Computed values

formula  space group  system  method  remark  result
FrInO$_2$  No. 122  (110) surface, 11.2 Å thick film  HISS  -  ionization energy 5.80 eV
D03 Fe$_3$Si  -  cobalt at the silicon position (Co$_\text{Si}$), substituted fraction x = 1/8  r2SCAN+rVV10  -  substitution energy E$_{sub}$ 0.57 eV
Au$_8$CuSn$_2$  No. 71  neutral carbon interstitial (C$_\text{i}$), relative to the pure elements, supercell of 33 atoms  MS-B86bl  doubtful: it includes the strain energy of another functional's geometry  defect formation energy 3.40 eV
GaAl$_5$As$_3$Sb$_3$  No. 8  neutral vacant antimony site (Va$_\text{Sb}$) (site 3 of 3), relative to the pure elements, supercell of 24 atoms  PBEsol  doubtful: it relaxed to a cell whose proportions differ from the given one's by over 8%  defect formation energy 3.03 eV
ZrW$_2$O$_8$  No. 12  -  HSE06  -  energy at which optical absorption first reaches 10 per micrometre 4.901 eV; R at 589 nm 11.48 %; 589 nm refractive index 2.025; imaginary refractive index (589 nm) 0.000; 193 nm refractive index 2.338; imaginary refractive index (193 nm) 1.217
Y$_3$Zn$_2$Al$_3$  No. 63  -  MACE-MPA-0 (machine-learned potential)  -  ΔH$_f$ -0.46 eV/atom
YMnPt$_6$  No. 123  silver at the platinum position (Ag$_\text{Pt}$) (next to 4 Mn and 8 Pt), substituted fraction x = 1/24  HSE06  -  average DOS within approximately ±0.4 eV of the Fermi level 0.498 states/eV per atom; near-E$_F$ spin polarization -7.82 %; cell spin magnetic moment 22.74 Bohr magnetons; maximum site-projected spin moment 4.430 Bohr magnetons
Ag$_3$AsSe$_4$  No. 215  germanium at the arsenic position (Ge$_\text{As}$), substituted fraction x = 1/4  HISS  -  average DOS within approximately ±0.4 eV of the Fermi level 0.364 states/eV per atom
W$_2$Pt$_2$AgAu  No. 74  -  r2SCAN  -  average volume per atom 16.1 A^3/atom
Au$_3$O$_4$  No. 14  platinum at the gold position (Pt$_\text{Au}$) (site 2 of 2), substituted fraction x = 1/12  r2SCAN+SOC  doubtful: it includes the strain energy of another functional's geometry  substitution energy E$_{sub}$ -0.97 eV
In4Al4P7As  P2  Sn substituting for P (site 3 of 5), 1 in 14  DD-r2SCANH  -  calculated HOMO-LUMO gap 0.000 eV; maximum site-projected spin moment 0.262 Bohr magnetons
CaZn$_4$Si$_3$  No. 123  neutral vacant silicon site (Va$_\text{Si}$) (8-fold site), relative to the pure elements, supercell of 32 atoms  HSE06  doubtful: it includes the strain energy of another functional's geometry  defect formation energy 0.00 eV
AuCuSn$_3$  No. 2  (110) surface, 7.6 Å thick film  HSEsol  -  average DOS within approximately ±0.2 eV of the Fermi level 0.297 states/eV per atom
SrLaPt$_2$P$_2$  No. 194  neutral phosphorus-on-platinum antisite defect (P$_\text{Pt}$), supercell size: 36 atoms  r2SCAN  -  average DOS within approximately ±0.4 eV of the Fermi level 0.308 states/eV per atom
RhPd$_7$  No. 225  neutral vacant rhodium site (Va$_\text{Rh}$), 32-atom supercell, Rh-rich conditions  PBEsol  -  defect formation energy 1.36 eV
CaAg$_2$Ga$_2$  No. 129  (100) surface, 4.3 Å thick film  PBEsol  -  surface energy σ 0.95 J/m²
Pt$_4$NiAl$_2$Co$_3$  No. 38  -  r2SCAN  -  net magnetic moment μ 0.66 μB per atom
MgLaPtGe$_2$  No. 119  neutral vacant lanthanum site (Va$_\text{La}$), relative to the pure elements, supercell of 25 atoms  r2SCAN+SOC  -  defect formation energy 4.45 eV
SrMg$_2$InSn  No. 107  -  r2SCAN+SOC  -  average DOS within approximately ±0.4 eV of the Fermi level 0.250 states/eV per atom
Sc$_5$Pd$_2$As  No. 69  neutral palladium-on-scandium antisite defect (Pd$_\text{Sc}$) (11-fold site), supercell size: 32 atoms  HSE06  -  average DOS within approximately ±0.4 eV of the Fermi level 0.576 states/eV per atom
AuPS2  Pm  -  MS-PBEl  doubtful  electron band mass 0.51 mₑ
Ba$_2$WO$_5$  No. 62  tellurium at the tungsten position (Te$_\text{W}$), substituted fraction x = 1/4  HSE06  -  lattice parameter along the a axis 7.455 Å; unit-cell edge length b 5.742 Å; unit-cell parameter c 11.52 Å; avg. dopant–NN distance (6 neighbors) 1.934 Å; atomic volume change ΔΩ/Ω$_0$ 0.415 %
AcGaF$_6$  No. 166  -  PBEsol  -  electron band mass 0.47 mₑ
PtPdTe$_3$Se  No. 156  ultrathin sheet, 1L nanosheet  HSE06+D3(BJ)  -  calculated energy band gap 0.00 eV